Calculated properties

Formula	System	Functional	Remark	Electron impact energy at maximum σ_ion [eV]
gaseous SbMe2(NEtMe)	name: (ethylmethylamido)dimethylantimony	binary-encounter-Bethe (BEB) theory on G0W0 levels//ωB97X-D3(BJ)	not checked against measurements	68
gaseous ZnMe(OtBu)	name: (tert-butoxo)(methyl)zinc	binary-encounter-Bethe (BEB) theory on G0W0 levels//ωB97X-D3(BJ)	not checked against measurements	80
gaseous Pb(OH)4	name: tetrahydroxolead	binary-encounter-Bethe (BEB) theory on G0W0 levels//ωB97X-D3(BJ)	not checked against measurements; too low, as an outer core shell is left out	87
gaseous BrO2	name: bromine dioxide	binary-encounter-Bethe (BEB) theory on G0W0 levels//ωB97X-D3(BJ)	not checked against measurements	87
gaseous SnF4(CO)	name: carbonyltetrafluorotin	binary-encounter-Bethe (BEB) theory on Hartree-Fock orbitals with an ωB97M-V threshold	not checked against measurements	115
gaseous Si(CF3)F	name: fluoro(trifluoromethyl)silicon	binary-encounter-Bethe (BEB) theory on G0W0 levels//ωB97X-D3(BJ)	not checked against measurements	104
gaseous SiH3(NiPr2)	name: (diisopropylamino)silane (DIPAS)	binary-encounter-Bethe (BEB) theory on G0W0 levels//ωB97X-D3(BJ)	not checked against measurements	71
gaseous PbH2	name: lead dihydride	binary-encounter-Bethe (BEB) theory on G0W0 levels//ωB97X-D3(BJ)	not checked against measurements; too low, as an outer core shell is left out	47
gaseous CF3CH=CHCF3	name: (E)-1,1,1,4,4,4-hexafluoro-2-butene	binary-encounter-Bethe (BEB) theory on G0W0 levels//ωB97X-D3(BJ)	not checked against measurements	110
gaseous GeCl2(OH)2	name: dichlorodihydroxygermane	binary-encounter-Bethe (BEB) theory on G0W0 levels//ωB97X-D3(BJ)	not checked against measurements	78
gaseous CH2=C=CH2	name: allene	binary-encounter-Bethe (BEB) theory on G0W0 levels//ωB97X-D3(BJ)	not checked against measurements	72
gaseous SbHF	name: fluorohydridoantimony	binary-encounter-Bethe (BEB) theory on G0W0 levels//ωB97X-D3(BJ)	not checked against measurements	70
gaseous AlMe2(OtBu)	name: (tert-butoxo)dimethylaluminium	binary-encounter-Bethe (BEB) theory on G0W0 levels//ωB97X-D3(BJ)	not checked against measurements	72
gaseous Bi(OMe)	name: methoxobismuth	binary-encounter-Bethe (BEB) theory on G0W0 levels//ωB97X-D3(BJ)	not checked against measurements	64
gaseous SnMe(NH2)2	name: diamido(methyl)tin	binary-encounter-Bethe (BEB) theory on G0W0 levels//ωB97X-D3(BJ)	not checked against measurements	67
gaseous SiFCl2Br	name: bromodichlorofluorosilane	binary-encounter-Bethe (BEB) theory on G0W0 levels//ωB97X-D3(BJ)	not checked against measurements	74
gaseous C2H3Cl	name: chloroethylene	binary-encounter-Bethe (BEB) theory on G0W0 levels//ωB97X-D3(BJ)	not checked against measurements	71
gaseous SeMe(NCO)	name: (isocyanato)(methyl)selenium	binary-encounter-Bethe (BEB) theory on G0W0 levels//ωB97X-D3(BJ)	not checked against measurements	76
gaseous SiF3O	name: trifluorosiloxy radical	binary-encounter-Bethe (BEB) theory on G0W0 levels//ωB97X-D3(BJ)	not checked against measurements	114
gaseous InMe(OiPr)	name: isopropoxo(methyl)indium	binary-encounter-Bethe (BEB) theory on G0W0 levels//ωB97X-D3(BJ)	not checked against measurements	75
gaseous TeH(NCO)	name: hydrido(isocyanato)tellurium	binary-encounter-Bethe (BEB) theory on G0W0 levels//ωB97X-D3(BJ)	not checked against measurements	72
gaseous In(NCO)2	name: bis(isocyanato)indium	binary-encounter-Bethe (BEB) theory on G0W0 levels//ωB97X-D3(BJ)	not checked against measurements	90
gaseous NHBr	name: bromohydridonitrogen	binary-encounter-Bethe (BEB) theory on G0W0 levels//ωB97X-D3(BJ)	not checked against measurements	70
gaseous CH2C≡CH	name: propargyl radical	binary-encounter-Bethe (BEB) theory on G0W0 levels//ωB97X-D3(BJ)	not checked against measurements	72